According to r2SCAN+rVV10, the band of the Si-O stretch of OH bonded to Si (mixed with the bend of OH bonded to Si; motion of the slab's own bonds; the lower in wavenumber of 2 such; 2 modes per cell) at the reacting site before the step O-SiMe3* + ZrCp(NMe2)3 → O-Zr(C5H5)(NMe2)2* + SiMe3(NMe2) (earlier: SiMe3(NMe2) binds at O-H and loses NMe2 as HNMe2) on α-cristobalite SiO$_2$(101) surface with 4.9 single silanol groups per nm² (in-plane cell area of 1.6 nm²) (remark: such values missed their lab check in r2SCAN+rVV10) has an intensity-weighted band centre (harmonic) of 902 cm^-1 and a harmonic wavenumber with deuterium substituted for hydrogen of 852 cm^-1.